bare a-InGaZnO₄ surface, Si atom (in Cl5Si2; bonded to 2 Cl and Si, and to O of the surface) of reacted Si2Cl6 (split into Cl5Si2 (on O and Zn) and Cl (on Ga)), surface coverage 0.86 nm⁻²
functional: r2SCAN on r2SCAN+rVV10 geometries
remark: one small patch, and a learned potential made the glass; other products may be lower
ground-state Bader charge of Si: 2.58 e
Bader charge on core-ionised Si, counting the hole's positive charge: 1.75 e
extra electrons in the adsorbate's Bader volumes with the core hole relative to the ground state (overestimate of charge transfer): 0.28

amorphous SiO₂ after drying, with 1.4 free OH/nm² and exposed, strained Si centers, surface Si atom (bonded to 4 O, and to C of the adsorbate; 1.0 Å below the adsorbate-free surface's top heavy atom) beside intact adsorbed AlMe3, surface coverage 0.69 nm⁻²
functional: r2SCAN on r2SCAN+rVV10 geometries
remark: one small patch, and a learned potential made the glass; the surface is metastable, as it has a lower form; partly dissociated, with a bond stretched by over 18%; at best metastable, as a reacted form is lower
ground-state Bader charge of Si: 3.13 e
Bader charge on core-ionised Si, counting the hole's positive charge: 2.91 e

hydrogen-passivated Si₀.₅Ge₀.₅(100)-2×1 surface (one H on each dimer atom), surface Si atom (bonded to Si and 3 Ge; 1.3 Å below the surface's top heavy atom)
functional: r2SCAN on r2SCAN+rVV10 geometries
remark: one random arrangement of the alloy
ground-state Bader charge of Si: 0.28 e
Bader charge on core-ionised Si, counting the hole's positive charge: -0.82 e

bare monoclinic HfO2(-111), Si atom (in C3H9Si; bonded to 3 C, and to O of the surface) of the adsorbed product of the step SiMe3Cl → SiMe3* + Cl*, coverage 0.76 per nm²
functional: r2SCAN on r2SCAN+rVV10 geometries
remark: the product may have lower forms
ground-state Bader charge of Si: 2.90 e
Bader charge on core-ionised Si, counting the hole's positive charge: 2.21 e
extra electrons in the adsorbate's Bader volumes with the core hole relative to the ground state (overestimate of charge transfer): 0.25

pristine (010) facet of Pnma NiSi (smallest lattice constant b), surface Si atom (bonded to 4 Ni and Si, and to O of the adsorbate; 0.1 Å above the adsorbate-free surface's top heavy atom) beside intact adsorbed HCOOH, surface coverage 0.89 nm⁻²
functional: r2SCAN on r2SCAN+rVV10 geometries
remark: the thin slab distorts; the surface is metastable, as it has a lower form
ground-state Bader charge of Si: 1.03 e
Bader charge on core-ionised Si, counting the hole's positive charge: 0.36 e

β-Si₃N₄, nearest-neighbor C_N–B_Si pair, q = +2, N site (3 × Si, 1.73 Å)
functional: r2SCAN
atoms-in-molecules (AIM) charge of one silicon atom 2.8 Å from the defect's center: 2.95 e
mean QTAIM charge q(N) of 2 atoms 3.2 Å from the centre of the defect: -2.30 e
atoms-in-molecules (AIM) charge of one silicon atom 3.3 Å from the defect's center: 3.08 e
mean QTAIM charge q(Si) of 2 atoms 3.5 Å from the centre of the defect: 3.07 e
atoms-in-molecules (AIM) charge of one silicon atom 3.6 Å from the defect's center: 3.05 e
atoms-in-molecules (AIM) charge of one silicon atom 3.7 Å from the defect's center: 3.08 e

adsorbate-free (111) surface of CoSi₂ with Si/Co/Si as its top three atomic layers, surface Si atom (bonded to 3 Co and Si, and to O of the adsorbate; 0.1 Å above the adsorbate-free surface's top heavy atom) beside intact adsorbed Co(CO)3(NO), surface coverage 0.91 nm⁻²
functional: r2SCAN on r2SCAN+rVV10 geometries
remark: at best metastable, as a reacted form is lower
ground-state Bader charge of Si: 1.09 e
Bader charge on core-ionised Si, counting the hole's positive charge: 0.32 e

p(2×2) asymmetric-dimer reconstruction of clean Si(100), surface Si atom (bonded to 3 Si, and to O of the adsorbate; 0.4 Å below the adsorbate-free surface's top heavy atom) beside reacted Si(OEt)4 (split into C6H15O3Si (on Si) and C2H5O (on Si)), surface coverage 0.85 nm⁻²
functional: r2SCAN on r2SCAN+rVV10 geometries
remark: other products may be lower
ground-state Bader charge of Si: 0.28 e
Bader charge on core-ionised Si, counting the hole's positive charge: -0.53 e

O-precovered Ru(0001) (0.25 ML, hcp sites, 2×2), Si atom (bonded to 3 Cl and Si) of intact adsorbed Si2Cl6, surface coverage 0.99 nm⁻²
functional: r2SCAN on r2SCAN+rVV10 geometries
remark: at best metastable, as a reacted form is lower
ground-state Bader charge of Si: 1.90 e
Bader charge on core-ionised Si, counting the hole's positive charge: 1.28 e
extra electrons in the adsorbate's Bader volumes with the core hole relative to the ground state (overestimate of charge transfer): 0.82

bare TiN(100), Si atom (in H9NSi3; bonded to 3 H and N) of reacted trisilylamine (rearranged), coverage 0.86 per nm²
functional: r2SCAN on r2SCAN+rVV10 geometries
remark: other products may be lower
ground-state Bader charge of Si: 2.72 e
Bader charge on core-ionised Si, counting the hole's positive charge: 1.96 e
extra electrons in the adsorbate's Bader volumes with the core hole relative to the ground state (overestimate of charge transfer): 0.57

pristine (001) facet of C54-type TiSi₂, surface Si atom (bonded to 2 Si and 4 Ti, and to Si of the adsorbate; 0.1 Å below the adsorbate-free surface's top heavy atom) beside reacted trisilylamine (split into H8NSi3 (on Si and Ti) and H (on Si and Ti)), surface coverage 0.64 nm⁻²
functional: r2SCAN on r2SCAN+rVV10 geometries
remark: the thin slab distorts; the surface is metastable, as it has a lower form; other products may be lower
ground-state Bader charge of Si: -0.47 e
Bader charge on core-ionised Si, counting the hole's positive charge: -1.43 e

WC (P-6m2), interstitial Si
functional: r2SCAN
partial charge on silicon from Bader analysis: 1.76 e
atomic magnetic moment of silicon: 0.0 μ_B
trace of the relaxation volume tensor: 12.9 Å3
shortest Si-C interatomic distance: 1.80 Å
shortest Si-W interatomic distance: 2.33 Å

clean MgO(100) surface, Si atom (bonded to 3 Cl and Si) of intact adsorbed Si2Cl6, surface coverage 0.71 nm⁻²
functional: r2SCAN on r2SCAN+rVV10 geometries
remark: a bond of the surface opens
ground-state Bader charge of Si: 1.97 e
Bader charge on core-ionised Si, counting the hole's positive charge: 1.33 e
extra electrons in the adsorbate's Bader volumes with the core hole relative to the ground state (overestimate of charge transfer): 0.13

4H-SiC (P6₃mc), nearest-neighbor Nᵢ–P_C pair, 4H polytype, charge 0, on the C site with 4 Si at 1.88 to 1.90 Å, atom: Si with 3 C at 1.87 to 2.05 Å, 1 N at 2.06 Å and 1 P at 2.14 Å, 2.1 Å from the defect
functional: r2SCAN
ground-state Bader charge of Si: 2.68 e
Bader charge difference Δq of Si (defective minus pristine crystal): -0.06 e

bare RuAl(110), Si atom (bonded to 2 H, and to 2 Ru and 2 Al of the surface) of intact adsorbed SiH3, coverage 1.00 per nm²
functional: r2SCAN on r2SCAN+rVV10 geometries
remark: partly dissociated, with a bond stretched by over 18%; at best metastable, as a reacted form is lower
ground-state Bader charge of Si: 1.35 e
Bader charge on core-ionised Si, counting the hole's positive charge: 0.44 e
extra electrons in the adsorbate's Bader volumes with the core hole relative to the ground state (overestimate of charge transfer): 1.30

bare NiAl(110), Si atom (in Cl5Si2; bonded to 3 Cl and Si) of reacted Si2Cl6 (split into Cl5Si2 (on Ni) and Cl (on Al and Ni)), coverage 1.08 per nm²
functional: r2SCAN on r2SCAN+rVV10 geometries
remark: other products may be lower
ground-state Bader charge of Si: 2.05 e
Bader charge on core-ionised Si, counting the hole's positive charge: 1.30 e
extra electrons in the adsorbate's Bader volumes with the core hole relative to the ground state (overestimate of charge transfer): 0.73